- Hf$_2$Co$_2$Cu (P4/mbm), same cell size and shape as Hf$_2$Co$_2$Au: r²SCAN DOS within ~0.2 eV of E$_F$ 0.929 states/eV per atom, G$_{VRH}$ 40.25 GPa, aggregate Young's modulus Y (VRH) 109.8 GPa, C11 161.7 GPa, C12 101.9 GPa, C13 130.1 GPa